Computed values

We ran MS-PBEl on La3Cr2N6 (I4/mmm) (spin polarisation off) (remark: doubtful: it includes the strain energy of another functional's geometry) and found that its energy relative to the FM-initialized state is 207.9 meV per Cr atom.
When CsK2Cr3Te6 (C2/m) (collinear AFM, moments changing sign from one (001) plane to the next) is calculated with HSE06 (remark: doubtful: it includes the strain energy of another functional's geometry), the energy relative to the FM-initialized state is -6.01 meV per Cr atom.
When AgCrF5 (Immm) (no spin) is calculated with OFR2 (remark: doubtful: it includes the strain energy of another functional's geometry), the energy relative to the FM-initialized state is 1082 meV per Cr atom.
We ran r2SCAN on layered LiCrO2 (R-3m) (spins alternating (11-20) planes) (remark: doubtful: it includes the strain energy of another functional's geometry) and found that its energy relative to the FM-initialized state is -43.63 meV per Cr atom.
When FrCrF6 (R-3m) (spin polarisation off) is calculated with PBEsol, the energy relative to the FM-initialized state is 224.1 meV per Cr atom.
When CrZr2NbN4 (I-4m2) (collinear AFM, moments changing sign from one (110) plane to the next) is calculated with r2SCAN (remark: doubtful: it includes the strain energy of another functional's geometry), the energy relative to the FM-initialized state is 216.9 meV per Cr atom.
When CrPt6Au (P4/mmm) (spins alternating (001) planes) is calculated with PBEsol (remark: doubtful), the energy relative to the FM-initialized state is -10.55 meV per Cr atom.
We ran PBEsol on Zr2Nb3CrN6 (P3m1) (spin polarisation off) (remark: doubtful) and found that its energy relative to the FM-initialized state is 172.8 meV per Cr atom.